* bare Ru(0001), reaction [C2H5S]* + Ru(EtCp)2 → EtCp* + [C2H5S]Ru(EtCp) (Ru(EtCp)2 = bis(ethylcyclopentadienyl)ruthenium) at a full inhibitor layer of ethanethiol (bound by EtSH → C2H5S* + ½ H2; 6.3 per nm²), 1.57 nm² cell, gas at 10 Pa: transition-state theory on rev-vdW-DF2//r2SCAN+rVV10 (remark: not checked against measurements; a structure isn't fully relaxed; an inhibitor lifts off the surface, over an unknown barrier; from a constrained structure, not a true saddle; with estimated vibrations) log k (base 10, k in s⁻¹) for the surface reaction from the adsorbed state at 250 °C -41.7
* amorphous SiO2 surface bearing 4.1 OH groups per nm², reaction [C2H3O2]* + HfCl4 → Cl* + [C2H3O2]HfCl3 at a full inhibitor layer of acetic acid (bound by AcOH + OH* → C2H3O2* + H2O; 3.4 per nm²), less one molecule per cell,, 1.45 nm² periodic slab, gas held at 10 Pa: transition-state theory on HSE06-D3(BJ)//r2SCAN+rVV10 (remark: not checked against measurements; one patch of a glass that a learned potential made; the slab has a lower form; with estimated vibrations) log k (base 10, k in s⁻¹) for the surface reaction from the adsorbed state at 250 °C -1.6
* bare W(110), reaction thiophene → C4H3S* + H* (by C-H scission), 1.13 nm² cell, gas at 10 Pa: transition-state theory on rev-vdW-DF2//r2SCAN+rVV10 (remark: this method missed its lab check on sticking probabilities; with estimated vibrations) log k (base 10, k in s⁻¹) for the surface reaction from the adsorbed state at 250 °C 5.6
* a-Si3N4 slab terminated by NH2 (4.3 nm⁻²) and NH (4.3 nm⁻²), reaction Mo(CO)6 → Mo(CO)5* + CO at a full inhibitor layer of acetylacetone (enol) (bound by Hacac + NH2* → C5H7O2* + NH3; 3.4 per nm²), 1.16 nm² periodic slab, gas held at 10 Pa: transition-state theory on ωB97M-V//r2SCAN+rVV10 (remark: not checked against measurements; from a constrained structure, not a true saddle; its edge-sharing tetrahedra may be unusually reactive; one patch of a glass that a learned potential made; the slab has a lower form; with estimated vibrations) log k (base 10, k in s⁻¹) for the surface reaction from the adsorbed state at 250 °C -45.7
* amorphous HfO2 surface bearing 6.7 OH groups per nm², reaction [C6H6N]* + Hf(OtBu)4 → OtBu* + [C6H6N]Hf(OtBu)3 (Hf(OtBu)4 = tetrakis(tert-butoxo)hafnium) at a full inhibitor layer of aniline (bound by aniline + OH* → C6H6N* + H2O; 4.2 per nm²), less one molecule per cell,, 1.19 nm² periodic slab, gas held at 10 Pa: transition-state theory on rev-vdW-DF2//r2SCAN+rVV10 (remark: not checked against measurements; an unconfirmed saddle; crowded by its periodic images; one patch of a glass that a learned potential made; with estimated vibrations) log k (base 10, k in s⁻¹) for the surface reaction from the adsorbed state at 250 °C -8.6
* amorphous Al2O3 with 7.2 OH per nm², reaction O-[C4H12NSi]* + Hf(NMe2)4 → O-Hf(NMe2)3* + [C4H12NSi]NMe2 (Hf(NMe2)4 = tetrakis(dimethylamido)hafnium) at a full inhibitor layer of bis(dimethylamino)dimethylsilane (bound by SiMe2(NMe2)2 + H* → SiC4H12N* + C2H7N; 1.8 per nm²), less one molecule per cell,, 1.11 nm² cell, gas at 10 Pa: transition-state theory on ωB97M-V//r2SCAN+rVV10 (remark: not checked against measurements; crowded by its periodic images; from a constrained structure, not a true saddle; one patch of a glass that a learned potential made; the slab has a lower form; with estimated vibrations) log k (base 10, k in s⁻¹) for the surface reaction from the adsorbed state at 250 °C -0.4
* bare Mo(110), reaction SiH3(NiPr2) → SiH3* + NiPr2* (SiH3(NiPr2) = (diisopropylamino)silane), 1.12 nm² cell, gas at 10 Pa: transition-state theory on optB88-vdW//r2SCAN+rVV10 (remark: r2SCAN+rVV10 missed its lab check on sticking probabilities; with estimated vibrations) log k (base 10, k in s⁻¹) for the surface reaction from the adsorbed state at 250 °C 7.1